Cs2KCr3Te6 (space group C2/m); WC (remark: doubtful: it includes the strain energy of another functional's geometry); formation energy referenced to the R$\bar{3}$m phases of CsCrTe$_2$ and KCrTe$_2$: 6.742 meV per atom